## Si(100)-(2×1) surface with every surface dimer terminated by one H per atom, etch step H2O2(g) → H2O (near the surface, with no covalent bond to it) + O (on its neighbour Si and a further Si), with the surface's Si-Si parted (the first reaction of H2O2 near the Si-Si back bond of (*Si)2(*SiH)SiH), in-plane supercell area: 1.18 nm2
r²SCAN+rVV10 results
remark: this method missed its lab check on barriers; another bond may react more easily
energy barrier from the adsorbed state: 0.73 eV
transition state energy with respect to the separated reactants: 0.42 eV
backward reaction barrier: 5.39 eV
largest cumulative energy rise between any state and a later one on the reaction pathway: 0.73 eV

## NH₂- and H-covered GaN(101̄0), each outermost Ga bearing one NH₂ and each outermost N one H, reaction NH2* + aniline → NHPh* + NH3 (surface group's replacement), 0.99 nm² simulation cell
rev-vdW-DF2//r²SCAN+rVV10 results
remark: not checked against measurements
energy barrier measured from the adsorbed state: 1.51 eV
E_TS relative to separated reactants: 0.88 eV
reverse barrier from the adsorbed products: 1.45 eV
ΔE‡_overall, largest rise from any state to a subsequent one, desorption step included: 1.51 eV

## amorphous HfO₂ with 6.7×10¹⁴ OH/cm², reaction O-H* + SiH4 → O-SiH3* + H2, 1.19 nm² periodic slab model
optB88-vdW//r²SCAN+rVV10 results
remark: r2SCAN+rVV10 missed its lab check on barriers; one patch of a glass that a learned potential made
reaction barrier from the adsorbed state: 0.88 eV
E_TS relative to the separated reactants: 0.44 eV

## a-Si₃N₄ surface bearing 4.3 NH₂ groups and 4.3 NH groups per nm², reaction NH2* + ethanedithiol → C2H5S2* + NH3 (ethanedithiol = 1,2-ethanedithiol), 1.16 nm² periodic slab model
r²SCAN+rVV10 results
remark: this method missed its lab check on barriers; a higher saddle may lie on the way; its edge-sharing tetrahedra may be unusually reactive; one patch of a glass that a learned potential made; the saddle covers only part of the step; the slab has a lower form
reaction barrier from the adsorbed state: 0.92 eV
E_TS relative to the separated reactants: 0.12 eV

## amorphous Si₄₀C₄₄H₆₀ (SiC:H, [H] = 42 at.%), reaction Si-Si + HCl → Si-Cl + H-Si of one molecule with one Si-Si bond, at the bond giving the lowest saddle point located
rev-vdW-DF2 on r²SCAN+rVV10 geometries results
remark: barely checked against measurements; the glass is a bond-switching model; probably about 0.2 eV too low, to judge by coupled cluster on molecules
ΔE‡ relative to the molecule's lowest minimum beside the bond: 0.56 eV

## OH-functionalized 4H-SiC(0001) with one group on each top-layer Si atom, reaction O-H* + Ru(EtCp)2 → O-Ru(EtCp)* + EtCpH (Ru(EtCp)2 = bis(ethylcyclopentadienyl)ruthenium), 0.98 nm² periodic slab model
optB88-vdW//r²SCAN+rVV10 results
remark: r2SCAN+rVV10 missed its lab check on barriers; a higher saddle may lie on the way; crowded by its periodic images; on the hexagonally stacked one of this polytype's two terraces; the saddle covers only part of the step
reaction barrier from the adsorbed state: 2.66 eV
E_TS relative to the separated reactants: 1.63 eV

## fluorinated α-Al₂O₃(0001) with 15.3 F/nm², ligand transfer F* + BCl3 → Cl* + BFCl2, which hands Cl to a top Al atom (originally bonded to 3 O and 3 F; already with 1 Cl in place of as many F), in-plane supercell area: 1.37 nm2
rev-vdW-DF2//r²SCAN+rVV10 results
remark: r2SCAN+rVV10 missed its lab check on barriers; a surface atom is also pulled from its site
energy barrier from the adsorbed state: 2.04 eV
transition state energy with respect to the separated reactants: 1.76 eV
reverse barrier from the adsorbed products: 0.12 eV

## α-cristobalite SiO2(101) with 4.9 single silanols per nm², reaction O-Hf(NEtMe)3* + H2O + H2O → O-Hf(NEtMe)2(OH)* + HNEtMe + H2O (co-reactant's ligand exchange; following O-H* + Hf(NEtMe)4 → O-Hf(NEtMe)3* + HNEtMe; the grafted Hf is bonded to one O and one OH of the surface), 1.63 nm² cell
HSE06-D3(BJ)//r²SCAN+rVV10 results
remark: r2SCAN+rVV10 missed its lab check on barriers
energy barrier measured from the adsorbed state: 0.48 eV
E_TS relative to separated reactants: -0.77 eV
reverse barrier from the adsorbed products: 0.65 eV
ΔE‡_overall, largest rise from any state to a subsequent one, desorption step included: 1.07 eV

## clean TiN(100), reaction butanal → C4H8O* (in which its C bonds to the surface's N), 1.16 nm² periodic slab model
RPBE//r²SCAN+rVV10 results
remark: r2SCAN+rVV10 missed its lab check on barriers; the path was followed in a higher electronic state
reaction barrier from the adsorbed state: 0.76 eV
E_TS relative to the separated reactants: 0.61 eV

## otherwise H-covered Si(001)-2×1, reaction SiH2Cl2(g) → SiHCl2* + H* (dissociative adsorption; SiHCl2 goes to the Ge atom and H to the Si atom) at the two atoms of one dimer (bare Si and bare Ge), 2.36 nm² cell
HSE06-D3(BJ)//r²SCAN+rVV10 results
remark: r2SCAN+rVV10 missed its lab check on barriers
energy barrier measured from the adsorbed state: 0.20 eV
E_TS relative to separated reactants: -0.33 eV
backward reaction barrier: 2.03 eV
max(E_j − E_i) over all states i and later states j of the reaction path: 0.20 eV

## amorphous Si₂N₂O surface terminated with 1.7 NH₂, 3.4 OH and 3.4 NH groups per nm², reaction O-[C3H9Si]* + MoCl5 → O-MoCl4* + [C3H9Si]Cl at a full inhibitor layer of (dimethylamino)trimethylsilane (bound by SiMe3(NMe2) + H* → SiC3H9* + C2H7N; 2.5 per nm²), less one molecule per cell,, 1.18 nm² periodic slab model
HSE06-D3(BJ)//r²SCAN+rVV10 results
remark: not checked against measurements; its edge-sharing tetrahedra may be unusually reactive; its electronic state is in doubt; one patch of a glass that a learned potential made; the slab has a lower form
reaction barrier from the adsorbed state: 2.16 eV

## (110)-oriented germanium in which every top surface atom carries one H atom, etch step (*Ge)(*GeH)2GeF + H2O(g) → (*Ge)(*GeH)GeF(OH) + *GeH2 (H2O breaking the Ge-Ge chain bond), lateral cell size: 1.36 nm²
r²SCAN+rVV10 results
remark: this method missed its lab check on barriers
activation energy E_a with respect to the adsorbed reactant state: 1.90 eV
TS energy relative to isolated reactants: 1.58 eV
ΔE‡_rev: 0.90 eV

## clean IrO₂(110), etch step CHF3(g) → CHF (on 1 O) + 2 F (each on 1 Ir) (CHF3 breaking its C-F bond), in-plane supercell area: 1.20 nm2
r²SCAN+rVV10 results
remark: not checked against measurements; a lower path may exist; a structure isn't fully relaxed
energy barrier from the adsorbed state: 1.45 eV
transition state energy with respect to the separated reactants: 0.46 eV
backward reaction barrier: 3.15 eV
largest cumulative energy rise between any state and a later one on the reaction pathway: 1.45 eV

## a-InGaZnO₄ surface, OH coverage 6.9 nm⁻², reaction O-H* + O-SiH2Cl* → (O)2SiH2* + HCl (later ligand exchange; following O-H* + SiH2Cl2 → O-SiH2Cl* + HCl; the grafted Si is bonded to one O of the surface), 1.16 nm² simulation cell
RPBE//r²SCAN+rVV10 results
remark: r2SCAN+rVV10 missed its lab check on barriers; may be largely strain; one patch of a glass that a learned potential made
activation barrier: 0.92 eV
reverse activation barrier with an intermediate as starting state: 0.70 eV
ΔE‡_overall, largest rise from any state to a subsequent one, desorption step included: 0.92 eV

## Ir(111) with 3.9×10¹⁴ Cl/cm² on its terrace, etch step *IrCl2 + *Cl → IrCl3(g) (the Ir is an adatom, and takes Cl from the terrace), in-plane supercell area: 1.02 nm2
r²SCAN+rVV10 results
remark: not checked against measurements
activation barrier: 0.60 eV
reverse barrier from the adsorbed products: 0.70 eV

## (110)-oriented rutile TiO₂ whose chlorinated surface holds 2.6 terminal and 2.6 bridging Cl ligands per square nanometre, etch step *TiCl2 + HCl(g) → *TiCl2-Cl + H (on 1 O) (HCl splitting its H-Cl bond), site with one Ti having initial d(Ti–O) = 1.83, 1.84, 1.96, 2.01 Å and d(Ti–Cl) = 2.47, 2.50 Å, cell area 1.15 nm²
HSE06-D3(BJ)//r²SCAN+rVV10 results
remark: not checked against measurements; a higher saddle may lie on the way; includes the strain of a crowded layer; sensitive to the slab's thickness; the saddle covers only a later part of the step
energy barrier from the adsorbed state: 1.36 eV
transition state energy with respect to the separated reactants: 0.67 eV
largest cumulative energy rise between any state and a later one on the reaction pathway: 1.36 eV